the reaction MoH2Cp2* → MoH2(Cp)* + (Cp)* on Mo(110) precovered with 11.4 H per nm² (1.75 nm² cell) was studied in harmonic transition-state theory on RPBE//rev-vdW-DF2 (remark: an adsorbed state may be short-lived; may be too fast, as any rise to the separated fragments isn't counted), where its log10 kf(200 °C) in s⁻¹ equals 12.3, its log10 kf(300 °C) in s⁻¹ equals 12.3 and its log10 kf(400 °C) in s⁻¹ equals 12.3. CHCCHC(C)CHC* → CCHC(C)CHC* + CH* on Ru(101̄1) was studied in harmonic transition-state theory on RPBE//rev-vdW-DF2, where its log10 kf(200 °C) in s⁻¹ equals 6.1, its log10 kf(300 °C) in s⁻¹ equals 7.3, its log10 kf(400 °C) in s⁻¹ equals 8.1 and its log10 kb (s⁻¹ per site, unit coverages) at 300 °C equals -1.8.